DFT results

We ran r²SCAN on NaTlCeF6 (P-31c) and found that its formation energy is -3.29 eV per atom.

When dysprosium(III) selenide (Dy2Se3) (Pnma) is calculated with r²SCAN, the electron density of states mass is 0.43 m_e, the effective density of conduction states at 300 K is 7e+18 per cm³, the distance to the next conduction band is 0.79 eV, the hole mass is 0.64 m_e, the hole density of states mass is 0.72 m_e and the effective density of valence states at 300 K is 1.5e+19 per cm³.

We ran r2SCAN+rVV10 on SrZnSnSe4 (Ama2) and found that its energy above hull is 12 meV/atom, its cohesive energy is 3.65 eV/atom, its density is 4.99 g/cm³ and its formation energy with spin-orbit coupling is -1.095 eV/atom. As measured, SrZnSnSe4 (orthorhombic) has a density of 5.009 g/cm³ (X-ray density).

We ran r²SCAN on Ti3IrC (Imma) and found that its volume is 14.1 Å³ per atom.